First-principles data

Within r2SCAN, diffusive transport of copper along the Σ3[1-10](112) symmetric tilt GB in iridium (fcc) (remark: this method missed its lab check; may depend on the cell's width) is found to have an E_m of the Cu interstitial/interstitialcy along [11-1] of 2.52 eV.